At the r2SCAN+rVV10 level, the (110) surface of V2Te9 (C2/c) (ending in 2 Te over V) shows a surface energy per unit area of 0.38 J m⁻².

According to r²SCAN, the Pt<sub>2</sub>Pd (101) surface (I4/mmm) (a half layer of Pd termination above Pt) has a surface energy per unit area of 1.87 J m⁻².

According to r²SCAN, the (10-1) surface of Sc3AsTe (P21/m) (ending in Te over Sc) has a surface energy per unit area of 0.75 J m⁻².

According to r2SCAN+U, the (001) surface of inverse trirutile Cr2WO6 (P42/mnm) (ending in CrO2 over WO2) has a surface energy per unit area of 1.66 J m⁻².

According to r2SCAN+rVV10, the GaCsTe<sub>2</sub> (110) surface (C2/c) (GaTe<sub>2</sub> termination above CsTe) has a surface energy per unit area of 0.32 J m⁻².

According to r2SCAN+rVV10, the K<sub>2</sub>GeAs<sub>2</sub> (130) surface (Ibam) (K termination above As and As) has a surface energy per unit area of 0.34 J m⁻².

At the r2SCAN+U level, the aeschynite-type WCrYO<sub>6</sub> (100) surface (a half layer of O termination above a half layer of O, WO, Cr, O, Y, 2 O, 2 O, Y, O, Cr, WO, 2 O, 2 O and WO) shows a surface energy per unit area of 1.38 J m⁻².

According to r2SCAN+rVV10, the copper indium ditelluride (001) surface (I-42d) (a half layer of Te termination above CuIn) has a surface energy per unit area of 0.63 J m⁻².

According to r²SCAN, the (101) surface of SrZnSbF (P4/nmm) (ending in Sr over ZnF) has a surface energy per unit area of 0.55 J m⁻².

According to r²SCAN, the tetragonal CePdGa$_6$ (102) surface (P4/mmm, tetragonal) (top layer Ga, then Ga and Ga) has a surface energy per unit area of 0.94 J m⁻².

At the r2SCAN+rVV10 level, the RhNi<sub>2</sub>Te<sub>6</sub> (10-12) surface (P-31m) (a half layer of Te termination above a half layer of Te, Ni, a half layer of Te and Rh) shows a surface energy per unit area of 0.58 J m⁻².

At the r²SCAN level, the Al<sub>4</sub>CdO<sub>7</sub> (110) surface (C2/c) (O termination above Al) shows a surface energy per unit area of 1.57 J m⁻².

At the r²SCAN level, the magnesium orthostannate (100) surface (P4<sub>1</sub>22) (a half layer of O termination above a half layer of Mg, a half layer of O and MgSn) shows a surface energy per unit area of 1.87 J m⁻².

According to r²SCAN, the marcasite-type chromium diantimonide (010) surface (a half layer of Cr termination above Sb) has a surface energy per unit area of 1.17 J m⁻².

At the r²SCAN level, the (001) surface of YTiGe (P4/nmm) (ending in Y over Ge) shows a surface energy per unit area of 0.81 J m⁻².

At the r²SCAN level, the In<sub>6</sub>SbO<sub>12</sub> (21-34) surface (R-3) (InO<sub>3</sub> (out of In<sub>4</sub>SbO<sub>6</sub>) termination above InO (out of InO<sub>3</sub>), 2 O (out of InO<sub>3</sub>), In<sub>3</sub>SbO<sub>3</sub> (out of In<sub>4</sub>SbO<sub>6</sub>) and InO<sub>3</sub>) shows a surface energy per unit area of 1.22 J m⁻².